DFT results

Compound, Space group, Case, Theory, Density of states N(E) averaged over approximately EF ± 0.4 eV [states/eV per atom]
Y₁₀Ga₃Bi₃, P6̄2m, "substitutional Zr impurity at the Y site (next to 3 Bi, 2 Ga and 10 Y), 1 in 20", DFT (PBEsol), 0.792
Au2Cu4Sn3Bi3, P3m1, "Ag substituting for Au (next to 6 Bi and 2 Cu), 1 in 6", DFT (r2SCAN), 0.405